First-principles data

With r²SCAN, we obtain for W3Mo2Si10 (100) in C2/m (film 8.3 angstroms in thickness) a density of states within about 0.2 eV of the Fermi energy of 0.401 states/eV per atom.
Calculations on TiCoSi (10-10) in P-62m (film 5.2 angstroms in thickness) with PBEsol yield a density of states within about 0.2 eV of the Fermi energy of 1.206 states/eV per atom.
Calculations on a sheet of HfTaSe4 in P2/m (2 layers) with LDA yield a density of states within about 0.2 eV of the Fermi energy of 0.378 states/eV per atom.
With PBE, we obtain for RhAuPb4 in I422 a density of states within about 0.2 eV of the Fermi energy of 0.537 states/eV per atom.
With PBE, we obtain for B27 titanium monosilicide (100) (film 6.5 angstroms in thickness) (remark: doubtful) a density of states within about 0.2 eV of the Fermi energy of 0.546 states/eV per atom.
Calculations on TaNbN2 (100) in Imm2 (film 8.9 angstroms in thickness) with PBE yield a density of states within about 0.2 eV of the Fermi energy of 0.499 states/eV per atom.
With LDA, we obtain for the (010) surface of TaWMo2 in Cmm2 (9.1 Å film) a density of states within about 0.2 eV of the Fermi energy of 0.813 states/eV per atom.
Calculations on a thin film exposing the (0001) face of silver (Ag) (≈7-Å-thick layer) with PBE (remark: doubtful) yield a density of states within about 0.2 eV of the Fermi energy of 0.307 states/eV per atom.
With PBEsol, we obtain for AlCo (11-20) in P-6m2 (film 5.4 angstroms in thickness) a density of states within about 0.2 eV of the Fermi energy of 0.931 states/eV per atom, a spin polarisation near the Fermi level of -38.19 % and a largest local spin magnetic moment μ_spin of 0.981 μ_B.
Calculations on the (101) surface of Zr2Si in I4/mcm (8.2 Å film) with RPBE yield a density of states within about 0.2 eV of the Fermi energy of 0.863 states/eV per atom.
Calculations on a 2D sheet of TiSnS4 in C2/m (2L) with optB86b-vdW (remark: doubtful) yield a density of states within about 0.2 eV of the Fermi energy of 0.142 states/eV per atom.
Calculations on the (0001) surface of Pt2Si3 in P63/mmc (6.1 Å film) with LDA (remark: doubtful) yield a density of states within about 0.2 eV of the Fermi energy of 0.368 states/eV per atom.